Task: estimate the PBEsol result for GdGaAl3 (space group I4mm).
Answer: formation energy -0.36 eV/atom

Q: What does HISS give for tetragonal HfTiCN (space group No. 109) (on the lattice of HfZrCN)?
A: The calculated E$_{g}$ is 0.00 eV.

Q: What does PBEsol give for MgZnS2 (space group I-42d) (+2% uniaxial strain along [110])?
A: The E$_{strain}$ is 1.619 meV/atom and the uniaxial tensile stress (negative in compression) is 1.239 GPa.

Q: What does r2SCAN+D3(BJ)-ATM give for double perovskite Ba2ScTaO6 (space group Fm-3m)?
A: The orientationally averaged electronic relative permittivity ε$_{r}$,∞ is 4.555, the directionally averaged long-wavelength refractive index is 2.134 and the birefringence Δn (n$_{e}$ − n$_{o}$) is 0.000.